Simulation summary

Compound & Symmetry & Case & Method & Remark & Result \\
\hline
Ru$_2$Ni$_4$CoSi$_4$ & P3m1 & - & PBEsol & - & density of states within about 0.4 eV of the Fermi energy 0.747 states/eV per atom \\
ordered W$_{0.25}$Mo$_{0.75}$ & P2/m & -0.75% [001] uniaxial strain & r2SCAN & - & computed band gap 0.00 eV \\
Sn$_4$Cu$_4$Pt$_3$NiSc$_4$ & P$\bar{4}$3m & - & mBEEF & - & density of states within about 0.4 eV of the Fermi energy 0.342 states/eV per atom \\
CS2 & Cmce & - & rev-vdW-DF2 & doubtful & effective mass of electrons 1.01 m_e \\
NaGaTe2 & P-4m2 & +1% biaxial strain in the (001) plane, other dimensions held & PBEsol & - & computed band gap 0.26 eV \\
C$_2$H$_8$Cl$_2$N$_4$Se$_2$Zn & P$\bar{1}$ & - & HSE06+D3 & - & computed E$_g$ (direct) 4.733 eV \\
Ta7Co6 & R-3m & at 6 GPa & TM & - & density of states within about 0.4 eV of the Fermi energy 0.991 states/eV per atom \\
Zn$_4$Pt$_4$RhIr$_3$Hf$_4$ & P$\bar{4}$3m & - & r2SCAN & - & ΔE$_f$ -0.86 eV atom⁻¹ \\